Computed values

| Crystal | System | Method | Remark | Result |
|---|---|---|---|---|
| Mg(0001) on a B₆O(0001) substrate | - | r2SCAN+rVV10 | this method failed a lab check: work of separation | interfacial work of separation 2.48 J m-2 |
| BaMg₂Sb₂(0001) on an YOF(0001) substrate | - | r2SCAN+rVV10 | - | interfacial work of separation 0.474 J m-2; shortest distance across the interface 1.99 Å; interface dipole barrier 1.33 eV |
| Al(100) on a ZnSe₂(100) substrate | - | r2SCAN+rVV10 | this method failed a lab check: work of separation | interfacial work of separation 1.61 J m-2 |
| hexagonal C(0001) on a ScTaO₄(010) substrate | - | r2SCAN+rVV10 | - | shortest distance across the interface 2.98 Å; interface dipole barrier -0.305 eV |
| Heusler Fe₂TiSi(3 3 1) surface | no spin | r²SCAN | - | surface energy per unit area 3.34 J m-2 |
| cubic GaN(110)/CaCN₂(011̄2) | - | r2SCAN+rVV10 with HSE06 band edges | - | Ev(GaN) - Ev(CaCN₂) 0.258 eV; Ec(GaN) - Ec(CaCN₂) -1.59 eV |
| Ba₃As₁₄(010) on a SnO₂(110) substrate | - | r2SCAN+rVV10 | - | interfacial work of separation 1.17 J m-2; shortest distance across the interface 2.46 Å; interface dipole barrier -1.35 eV |
| Sm₂O₂Se(011̄1) on an AlInN₂(100) [wurtzite (11-20)] substrate | - | r2SCAN+rVV10 | - | interfacial work of separation 1.72 J m-2; shortest distance across the interface 1.82 Å; interface dipole barrier -1.32 eV |
| R-3m PtCoO2(01-12) on P63/mmc Mg(0001) | - | r2SCAN+rVV10 | - | interfacial work of separation 2.58 J m-2; shortest distance across the interface 2.02 Å; work function of PtCoO₂ minus that of Mg 1.21 eV |
| P63/mmc K3As(0001) on P3121 GaPO4(10-10), fit 2 | - | r2SCAN+rVV10 | - | shortest distance across the interface 2.32 Å |
| ZnV₂O₆(201) on a hexagonal MoTe₂(0001) substrate | - | r2SCAN+rVV10 | - | interfacial work of separation 0.288 J m-2; shortest distance across the interface 3.06 Å; interface dipole barrier 1.26 eV |
| Pd(111) on a HfTe₃(001) substrate, fit 2 | - | r2SCAN+rVV10 | - | interfacial work of separation 1.71 J m-2; shortest distance across the interface 2.61 Å; work function of Pd minus that of HfTe₃ 0.358 eV |
| Ti₅Te₄(110) on a BeTe(110) substrate | - | r2SCAN+rVV10 | this method failed a lab check: work of separation | interfacial work of separation 0.226 J m-2 |
| Au(111) on an As₂Te₃(100) substrate | - | r2SCAN+rVV10 | - | shortest distance across the interface 2.68 Å; interface dipole barrier 0.906 eV |
| I4/m CsAgO(110) on I41/a SrWO4(001) | - | r2SCAN+rVV10 | - | interfacial work of separation 0.421 J m-2; shortest distance across the interface 2.60 Å; interface dipole barrier -1.87 eV |
| Au(111)/HfS₃(001) contact, fit 2 | - | r2SCAN+rVV10 with HSE06 band edges | this method failed a lab check: a barrier's change between two metals on one substrate | Ec − EF at the interface 0.117 eV; EF − Ev at the interface 1.82 eV |